Simulation summary

Q: What does r2SCAN meta-GGA give for Be2MgSe3 (No. 9)?
A: The conduction band edge slope dE_c/dT at 300 K with fixed lattice parameters is -0.17 meV/K, the ZPR_c at fixed lattice constants is -68 meV and the phonon-induced CBM shift at T = 300 K in a fixed cell is -95 meV.

Q: What does r2SCAN meta-GGA give for Al2Ga2GeO8 (No. 12)?
A: The constant-volume specific heat (Cv, 298 K) is 0.559 J/g·K.

Task: estimate the r2SCAN+SOC result for Ag2In2SeTe3 (No. 5) (remark: The undoped crystal's own electrons and holes change the coefficient by 10 μV/K or more up to 10¹⁸ per cm³ at 600 K and up to 10¹⁹ at 900 K, and the second set's often at heavier doping and lower temperature too. Those values, of which some even have their sign reversed, hang on the gap, and on giving electrons and holes the same relaxation time. r2SCAN usually makes a gap too narrow. HSE06 gives these bands a gap of 0.79 eV).
Answer: S (undoped, third-best conducting axis, 300 K) -536 uV/K, S (undoped, third-best conducting axis, 600 K) -259 uV/K and S (undoped, third-best conducting axis, 900 K) -174 uV/K

Task: estimate the r2SCAN+rVV10 result for Ba2S5SnZn (No. 36).
Answer: Sn rms displacement from equilibrium along a, ⟨u_a²⟩^(1/2), at 298 K 0.096 Å, √⟨u_b²⟩ of Sn at 298 K 0.098 Å, rms displacement of Sn along c at 298 K 0.106 Å, S rms displacement from equilibrium along a, ⟨u_a²⟩^(1/2), at 298 K 0.100 Å, √⟨u_b²⟩ of S at 298 K 0.105 Å and rms displacement of S along c at 298 K 0.112 Å